1. {Ca8Lu3Y1}[Mg4Al2Sc2](Si12)O48:Ce: ΔSCF with PBEsol emission transition energy 2.320 eV
2. Ce:{Y9Lu3}[Ga8](Al12)O48: ΔSCF with PBEsol emission transition energy 2.465 eV
3. Ce:{Y12}[Sc6Al2](Al12)O48: ΔSCF with PBEsol emission transition energy 2.462 eV
4. Ce:{Ca9Y3}[Sc8](Si9Al3)O48: VASP (LDA) emission transition energy 2.408 eV, phonon-induced line width at room temperature 247 meV
5. Ce:{Ca11Y1}[Al8](Si11Al1)O48: ΔSCF with PBEsol emission transition energy 2.547 eV
6. Ce:{Ca8Lu4}[Hf8](Al12)O48: ΔSCF with PBEsol emission transition energy 2.862 eV